| compound | case | theory | remark | IR intensity per cell with the field normal to the surface [km/mol] |
|---|---|---|---|---|
| Si(110) with adsorbed H covering the rest of the surface | band of the bend of SiH bonded to two Cl and Ge (the lower in wavenumber of 2 such; one mode per cell) at the reacting site after the step SiH2Cl2(g) → SiHCl2* + H* (at two bonded surface atoms (bare Ge and bare Ge)), computational cell 1.3 nm² in area | r2SCAN+rVV10 | not checked against measurements; this method's intensities are noisy on Si and Ge, and weak ones by twofold or more; the product may have lower forms | 67 |